Simulation summary

Formula, Symmetry, Theory, Mean atomic volume [Å3/atom]
NaKSeS, P3m1, PBEsol, 28